TiTaNbCo9 (P4mm, tetragonal) (+2.4% isotropic strain within the (001) plane) was studied in GGA-PBEsol, where its strain normal to the (001) plane equals -2.380 %.

Ru5Cu2Al7 (P4/mmm) (+1.6% biaxial strain in the (001) plane) was studied in r²SCAN, where its strain normal to the (001) plane equals -1.143 %.

PbSnSeTe (P4/mmm, tetragonal) (+1.2% isotropic strain within the (001) plane) was studied in GGA-PBE, where its strain normal to the (001) plane equals -0.174 %.

Cu2ZnSnSe4 (I-42m, tetragonal) (+1.2% isotropic strain within the (001) plane) was studied in r²SCAN, where its strain normal to the (001) plane equals -1.500 %.

YInN2 (P4/nmm) (+1.5% biaxial strain in the (001) plane) was studied in GGA-PBE, where its strain normal to the (001) plane equals -1.124 %.

Within LDA, MnFe2Ni3 (P4/mmm, tetragonal) (+0.8% isotropic strain within the (001) plane) is found to have a strain normal to the (001) plane of -0.819 %.

LaBiAl2O6 (I-42m, tetragonal) (-0.75% isotropic strain within the (001) plane) was studied in GGA-PBE, where its strain normal to the (001) plane equals 0.663 %.

Within GGA-PBE, IrRh (P4/mmm) (-2.25% biaxial strain in the (001) plane) is found to have a strain normal to the (001) plane of 1.898 %.